DFT results

We ran r²SCAN on r²SCAN+rVV10 geometries on a free-standing (001) film of 8 cation layers cut from tetragonal (P42/nmc) Hf0.5Zr0.5O2 (indexed on a 3.6 × 3.6 × 5.2 Å cell, Hf and Zr in alternate planes, with 2 H2O taken up on each face per 26 Å² cell) (remark: not checked against measurements; it may have no barrier to the lower form; only metastable) and found that its E$_{form}$ from bulk monoclinic P21/c and free molecular H$_{2}$O at 0 K is 109.6 meV per cation.
We ran r²SCAN+rVV10 on a free-standing (111) film of 5 cation layers cut from non-polar orthorhombic (Pbcn) HfO2 (indexed on a 4.9 × 5.7 × 5.2 Å cell, with 2 H2O taken up on each face per 48 Å² cell) (remark: not checked against measurements; it may have no barrier to the lower form; only metastable) and found that its E$_{form}$ from bulk monoclinic P21/c and free molecular H$_{2}$O at 0 K is 230.2 meV per cation and its ΔE above the lowest-energy configuration found for the same film is 52 meV per cation.
We ran r²SCAN+rVV10 on a free-standing (201) slab of antipolar orthorhombic (Pbca) ZrO$_{2}$ with 8 cation layers (6 adsorbed H$_{2}$O per face per 75 Å² surface unit cell, indices based on a 10.1 × 5.3 × 5.1 Å unit cell) (remark: not checked against measurements) and found that its E$_{form}$ from bulk monoclinic P21/c and free molecular H$_{2}$O at 0 K is 1.4 meV per cation and its bulk energy difference ΔE, parent phase minus monoclinic (P21/c) phase is 21.0 meV per cation.